BaSr2Au3O6 [C2/m]
functional: r²SCAN
mean distance from Ba to its 6 nearest neighbours: 2.654 Å
mean distance from Sr to its 6 nearest neighbours: 2.516 Å

ordered Ba2.5Sr0.5OS2 [C2/m, no. 12]
functional: HSE
mean distance from Ba to its 6 nearest neighbours: 3.028 Å
mean distance from Sr to its 6 nearest neighbours: 3.034 Å

BaSr5Se3Te3 [Cm]
functional: r²SCAN
mean distance from Ba to its 6 nearest neighbours: 3.348 Å
mean distance from Sr to its 6 nearest neighbours: 3.265 Å

As4BaMg2Sr2 [C2/m, no. 12]
functional: r²SCAN
mean distance from Ba to its 6 nearest neighbours: 3.284 Å
mean distance from Sr to its 6 nearest neighbours: 3.303 Å

ordered Ba1.5Sr0.5SnTe3 [Cm, no. 8]
functional: GGA-PBEsol
mean distance from Ba to its 6 nearest neighbours: 3.430 Å
mean distance from Sr to its 6 nearest neighbours: 3.325 Å